Calculated properties

At the optB88-vdW on rev-vdW-DF2 geometries level, an ordered monolayer of the amine C4H11N (R-NH2 → RNH2*, R = butyl) on pristine (110) surface of rutile TiO2 (remark: not checked against measurements; sensitive to the slab's thickness; a small difference, which magnifies errors; at one density or more, not every molecule is bonded to the surface) shows a reaction energy per added molecule (on going from 3.49 to 5.23 per nm², negative if favourable) of -0.9 eV.
According to r²SCAN+rVV10 on rev-vdW-DF2 geometries, an ordered monolayer of the carboxylic acid C13H23F3O2 (R-COOH → RCOO* + ½ H2, R = 12,12,12-trifluorododecyl) on unmodified NiAl (110) surface (remark: not checked against measurements; a small difference, which magnifies errors) has a reaction energy per added molecule (on going from 2.89 to 3.46 per nm², negative if favourable) of -2.5 eV and a reaction energy per added molecule (on going from 3.46 to 4.33 per nm², negative if favourable) of -2.7 eV.